Zr3Zn4In2 (C2/m) by mBEEF → density of states N(E) averaged over approximately E_F ± 0.2 eV 0.417 states/eV per atom
SrMnGe (P4/nmm), (100) slab, 4.0 Å thick layer by HSE12 (remark: doubtful: it includes the strain energy of another functional's geometry) → γ_surf 0.90 J/m2
HfTi3O8 (Immm), neutral O vacancy (site 2 of 3), 36-atom cell, from the pure elements by DFT-r2SCAN (remark: doubtful) → E_f 5.29 eV
Zr4SnSe5Te5 (P3m1), neutral Sn-on-Te antisite (site 4 of 5), 45-atom cell, from the pure elements by r2SCAN+D3(BJ)-ATM → E_f 2.87 eV
TaNb2VN4 (P-6m2), neutral antisite Ta on the vanadium sublattice, 32-atom cell, μ_i = μ_i(pure element) by DFT-PBEsol → E_f -0.30 eV
Sn5Ge4Si (Cm) by MS1 → density of states N(E) averaged over approximately E_F ± 0.4 eV 0.063 states/eV per atom
ordered W0.8Mo0.2GeSi (P1) by DFT-r2SCAN → density of states N(E) averaged over approximately E_F ± 0.4 eV 0.151 states/eV per atom
CsO (Cmce), (110) slab, 13.3 Å thick layer by MS1 → valence band maximum below the vacuum level 1.77 eV
La3Mn2N5 (Immm), (010) slab, 5.6 Å thick layer by HSE12s (remark: not the ground state) → total magnetic moment per atom 0.68 μB/atom
Mn2ZnO6 (P-31m), neutral O vacancy, 27-atom cell by DFT-HSE06 → density of states N(E) averaged over approximately E_F ± 0.4 eV 0.122 states/eV per atom, spin polarisation of the electronic states near the Fermi level 99.74 %, total spin magnetic moment of the cell 14 μ_B, maximum atom-resolved spin moment 2.647 μ_B
Ta4AuC2As (P-6m2), (11-20) slab, 6.5 Å thick layer by DFT-PBEsol → density of states N(E) averaged over approximately E_F ± 0.2 eV 0.616 states/eV per atom
Cu5Ge (C2/m), (100) surface, 3.8 Å film by DFT (LDA) → density of states N(E) averaged over approximately E_F ± 0.2 eV 0.362 states/eV per atom